DFT results

When C6Cl2N2S4 [P21/c] (-1.2% biaxial strain in the (001) plane) is calculated with r2SCAN+D4, the effective mass of electrons is 1.47 m_0. When Ga4TeSe3 [R3m] is calculated with r2SCAN+D3(BJ) (remark: doubtful), the effective mass of electrons is 0.30 m_0. When KYIn2Cl6 [R3] (+4.5% shear strain between [1-100] and [0001]) is calculated with SCAN (remark: doubtful), the effective mass of electrons is 0.96 m_0. We ran DFT-PBEsol on monoclinic MgWO4 (-0.5% uniaxial strain along [010]) and found that its effective mass of electrons is 2.30 m_0. We ran DFT-r2SCAN on BePb3S4 [I-42m] and found that its effective mass of electrons is 0.88 m_0. We ran DFT-HSE06 on Ag3AsS4 [Pmn21] (+1% biaxial strain in the (100) plane) and found that its effective mass of electrons is 0.21 m_0. We ran DFT-PBEsol on PbCd2Te3 [P3m1] (remark: doubtful) and found that its effective mass of electrons is 0.54 m_0. When C7H5Br2NO2 [P-1] (+1% uniaxial strain along [010]) is calculated with r2SCAN+rVV10 (remark: doubtful), the effective mass of electrons is 5.49 m_0.